DFT results

Crystal & System & Method & Remark & Result \\
\hline
amorphous InGaZnO_x (In/Ga/Zn molar ratio 2/1/3) & In atom (with a share of the trapped electrons; neighbours O at 2.10, 2.17 and 2.28 Å; nearest metal Ga at 2.66 Å; 1.72 Å from the defect) at an O vacancy holding one H (charge -1; as H on metal; the missing O was bonded to 1 In, 2 Ga and 1 Zn; nearest metals Ga at 1.3 Å, In at 1.7 Å, Zn at 2.7 Å, Ga at 3.1 Å and Zn at 3.3 Å) & LAK ΔSCF on r²SCAN geometries & not checked against measurements; a learned potential made the glass; metals trap two of the electrons, and in HSE06 such forms are almost never as stable as charge +1; without the cell's charged background, about 0.2 eV higher per unit of positive charge & core-electron binding energy shift ΔCEBE of In 3d from the In mean in the defect-free film -0.12 eV \\
Al2O3 on In-terminated InP(001) & In atom (bonded to 3 O at 2.06 to 2.35 Å and 2 P at 2.57 to 2.73 Å; 0.3 Å into the InP from the interface) in a stack & PBEsol ΔSCF on HSE06 geometries & atoms' shifts narrowly missed their lab check; one small model of the interface & In 3d core-level shift with respect to the mean binding energy in the InP interior -0.11 eV; indium 3d binding energy shift excluding final-state effects, measured from the average line inside the InP -0.59 eV; final-state term of ΔEB(In 3d) relative to the mean line in the InP interior 0.48 eV \\
amorphous InGaZnO_x (In/Ga/Zn molar ratio 3/1/2) & In atom (neighbours O at 2.04, 2.05, 2.10, 2.21 and 2.30 Å; nearest metal In at 3.06 Å; 2.0 Å from the defect) at an O vacancy (charge +2; the missing O was bonded to 4 In; nearest metals In at 2.0 Å, In at 2.3 Å, In at 2.4 Å, In at 2.4 Å and Ga at 3.3 Å) & r²SCAN ΔSCF & not checked against measurements; a learned potential made the glass; includes a lasting rearrangement of the glass; without the cell's charged background, about 0.2 eV higher per unit of positive charge & core-electron binding energy shift ΔCEBE of In 3d from the In mean in the defect-free film 0.35 eV \\
amorphous InGaZnO4 & In atom (with a share of the trapped electrons; neighbours O at 2.12, 2.23, 2.25, 2.29 and 2.40 Å; nearest metal Ga at 2.90 Å; 2.04 Å from the defect) at an O vacancy (charge 0; the missing O was bonded to 2 In, 1 Ga and 1 Zn; nearest metals Ga at 1.4 Å, In at 2.0 Å, Zn at 2.5 Å, In at 2.7 Å and Zn at 3.2 Å) & HSE06 ΔSCF on r²SCAN geometries & not checked against measurements; a learned potential made the glass & core-electron binding energy shift ΔCEBE of In 3d from the In mean in the defect-free film -0.49 eV \\
amorphous InGaZnO_x (In/Ga/Zn molar ratio 2/2/1) & In atom (with a share of the trapped electrons; neighbours O at 2.18, 2.19, 2.22, 2.25 and 2.32 Å; nearest metal In at 2.86 Å; 4.14 Å from the defect) at interstitial H (charge -1; as a hydroxyl; nearest metals Ga at 2.3 Å, In at 2.4 Å, In at 2.4 Å, Zn at 2.5 Å and Ga at 2.5 Å) & r²SCAN ΔSCF & not checked against measurements; a learned potential made the glass; it may ionize in a larger cell; metals trap two of the electrons, and in HSE06 such forms are almost never as stable as charge +1; without the cell's charged background, about 0.2 eV higher per unit of positive charge & core-electron binding energy shift ΔCEBE of In 3d from the In mean in the defect-free film -0.73 eV \\
amorphous InGaZnO_x (In/Ga/Zn molar ratio 5/1/6) & In atom (neighbours O at 2.12, 2.13, 2.15, 2.16 and 2.20 Å; nearest metal Zn at 3.05 Å; 2.19 Å from the defect) at an O vacancy (charge +2; the missing O was bonded to 1 In, 1 Ga and 2 Zn; nearest metals In at 2.2 Å, Zn at 2.6 Å, Zn at 2.8 Å, Ga at 2.9 Å and Zn at 3.0 Å) & HSE06 ΔSCF on r²SCAN geometries & not checked against measurements; a learned potential made the glass; the structure isn't a minimum in HSE06; without the cell's charged background, about 0.2 eV higher per unit of positive charge & core-electron binding energy shift ΔCEBE of In 3d from the In mean in the defect-free film 0.58 eV \\
amorphous In-Ga-Zn oxide (In:Ga:Zn = 1:1:4) & In atom (with a share of the trapped electrons; neighbours O at 2.15, 2.17, 2.27, 2.36 and 2.53 Å; nearest metal In at 2.90 Å; 3.18 Å from the defect) at interstitial H (charge -1; as a hydroxyl; nearest metals Zn at 2.2 Å, Zn at 2.7 Å, In at 2.7 Å, Zn at 2.7 Å and Zn at 2.8 Å) & r²SCAN ΔSCF & not checked against measurements; a learned potential made the glass; it may ionize in a larger cell; metals trap two of the electrons, and in HSE06 such forms are almost never as stable as charge +1; without the cell's charged background, about 0.2 eV higher per unit of positive charge & core-electron binding energy shift ΔCEBE of In 3d from the In mean in the defect-free film -0.54 eV \\
non-crystalline In-Zn oxide of metal composition In:Zn = 5:1 & In atom (neighbours O at 2.06, 2.12, 2.12, 2.26, 2.36 and 2.58 Å; nearest metal Zn at 2.92 Å), defect-free, quenched sample 1 & r²SCAN ΔSCF & not checked against measurements; a learned potential made the glass & core-electron binding energy shift ΔCEBE of In 3d from the In mean in the defect-free film 0.32 eV \\
non-crystalline In-Ga oxide of metal composition In:Ga = 1:1 & In atom (neighbours O at 2.12, 2.13, 2.15, 2.22 and 2.26 Å; H at 1.83 Å; nearest metal Ga at 3.06 Å; 1.83 Å from the defect) at interstitial H (charge -1; as H on metal; nearest metals In at 1.8 Å, Ga at 2.3 Å, Ga at 2.9 Å, In at 3.0 Å and Ga at 3.2 Å) & r²SCAN ΔSCF & not checked against measurements; a learned potential made the glass; usually not the lowest form at this charge; without the cell's charged background, about 0.2 eV higher per unit of positive charge & core-electron binding energy shift ΔCEBE of In 3d from the In mean in the defect-free film -0.77 eV \\
amorphous InGaZnO_x (In/Ga/Zn molar ratio 1/4/1) & In atom (with a share of the trapped electrons; neighbours O at 2.13, 2.24 and 2.24 Å; nearest metal In at 2.82 Å; 2.6 Å from the defect) at interstitial H (charge -1; as a hydroxyl; nearest metals Ga at 2.4 Å, Ga at 2.5 Å, In at 2.6 Å, Ga at 2.7 Å and In at 2.9 Å) & r²SCAN ΔSCF & not checked against measurements; a learned potential made the glass; metals trap two of the electrons, and in HSE06 such forms are almost never as stable as charge +1; includes a lasting rearrangement of the glass; without the cell's charged background, about 0.2 eV higher per unit of positive charge & core-electron binding energy shift ΔCEBE of In 3d from the In mean in the defect-free film -0.10 eV \\
amorphous InGaZnO_x (In/Ga/Zn molar ratio 1/3/2) & In atom (with a share of the trapped electrons; neighbours O at 2.20, 2.27 and 2.35 Å; nearest metal Zn at 2.88 Å; 3.05 Å from the defect) at interstitial H (charge -1; as a hydroxyl; nearest metals Ga at 2.4 Å, Zn at 2.5 Å, In at 3.1 Å, Ga at 3.4 Å and Zn at 3.7 Å) & LAK ΔSCF on r²SCAN geometries & not checked against measurements; a learned potential made the glass; it may ionize in a larger cell; metals trap two of the electrons, and in HSE06 such forms are almost never as stable as charge +1; without the cell's charged background, about 0.2 eV higher per unit of positive charge & core-electron binding energy shift ΔCEBE of In 3d from the In mean in the defect-free film -0.87 eV \\
amorphous In2O3 & In atom (neighbours O at 2.02, 2.04, 2.08 and 2.14 Å; nearest metal In at 3.33 Å; 2.19 Å from the defect) at an O vacancy (charge +2; the missing O was bonded to 4 In; nearest metals In at 2.1 Å, In at 2.2 Å, In at 2.9 Å, In at 3.0 Å and In at 3.9 Å) & r²SCAN ΔSCF & not checked against measurements; a learned potential made the glass; without the cell's charged background, about 0.2 eV higher per unit of positive charge & core-electron binding energy shift ΔCEBE of In 3d from the In mean in the defect-free film 0.36 eV \\